Calculated properties

With r²SCAN+D3(BJ)-ATM, we obtain for YBS3 in C2/m (+2.25% biaxial strain in the (001) plane) an energy relative to the unstrained structure of 7.944 meV per atom and an average in-plane stress (tensile positive) of 3.136 GPa.

With DFT-HSE06, we obtain for SnSi6C in #6 (-2.25% biaxial strain in the (100) plane) an energy relative to the unstrained structure of 14.87 meV per atom and an average in-plane stress (tensile positive) of -5.829 GPa.

Calculations on MgYScPt2 in #119 (+1.5% biaxial strain in the (001) plane, other dimensions held) with PET-OMat-S (machine-learned potential) yield an energy relative to the unstrained structure of 5.407 meV per atom and an average in-plane stress (tensile positive) of 2.660 GPa.

With PET-MAD-S 1.6+D3(BJ) (machine-learned potential), we obtain for NaRa2O6Br in #225 (-0.5% biaxial strain in the (001) plane) an energy relative to the unstrained structure of 0.375 meV per atom and an average in-plane stress (tensile positive) of -0.845 GPa.

Calculations on RbHgScF6 in #149 (+1.2% uniaxial strain along [11-20]) with vdW-DF-C09 yield an energy relative to the unstrained structure of 0.191 meV per atom and a tension-positive uniaxial stress of 0.304 GPa.

With DFT-r2SCAN, we obtain for MgZn2In2Se6 in #1 (-1% biaxial strain in the (100) plane) an energy relative to the unstrained structure of 1.189 meV per atom and an average in-plane stress (tensile positive) of -0.722 GPa.

Calculations on Si2CGe in #122 (-1.5% biaxial strain in the (001) plane) with GFN1-xTB (tight binding) yield an energy relative to the unstrained structure of 4.130 meV per atom and an average in-plane stress (tensile positive) of -2.781 GPa.

Calculations on ordered MgS0.25Se0.5Te0.25 in #115 (-1.6% uniaxial strain along [110]) with DFT-r2SCAN yield an energy relative to the unstrained structure of 0.626 meV per atom and a tension-positive uniaxial stress of -0.451 GPa.

With PET-OMat-S (machine-learned potential), we obtain for AlN in #216 (+1.5% biaxial strain in the (001) plane) an energy relative to the unstrained structure of 4.332 meV per atom and an average in-plane stress (tensile positive) of 4.188 GPa.

Calculations on ordered Si0.125Ge0.875 in #115 (-1% uniaxial strain along [110]) with PET-OMAD-S (machine-learned potential) yield an energy relative to the unstrained structure of 0.523 meV per atom and a tension-positive uniaxial stress of -0.759 GPa.

Calculations on ordered Cd0.8Hg0.2S0.6Te0.4 in #160 (+6.75% shear strain between [11-20] and [1-100]) with DFT-r2SCAN yield an energy relative to the unstrained structure of 7.261 meV per atom and a shear stress of 1.200 GPa.

Calculations on rocksalt InAs (-1.5% uniaxial strain along [110]) with GFN1-xTB (tight binding) yield an energy relative to the unstrained structure of -0.387 meV per atom and a tension-positive uniaxial stress of 0.251 GPa.

Calculations on stannite Cu2ZnGeSe4 in I-42m (-2% biaxial strain in the (001) plane) with DFT-PBEsol yield an energy relative to the unstrained structure of 4.356 meV per atom and an average in-plane stress (tensile positive) of -1.659 GPa.

Calculations on CuSi2P3 in #44 (-1% biaxial strain in the (100) plane) with DFT-PBEsol yield an energy relative to the unstrained structure of 2.389 meV per atom and an average in-plane stress (tensile positive) of -2.131 GPa.

With r²SCAN+D3(BJ), we obtain for TeSe2 in #5 (-0.75% biaxial strain in the (010) plane) an energy relative to the unstrained structure of 0.605 meV per atom and an average in-plane stress (tensile positive) of -0.442 GPa.

Calculations on fluorite-type CoSi2 in Fm-3m (+2% biaxial strain in the (001) plane) with GFN1-xTB (tight binding) yield an energy relative to the unstrained structure of 5.589 meV per atom and an average in-plane stress (tensile positive) of 3.261 GPa.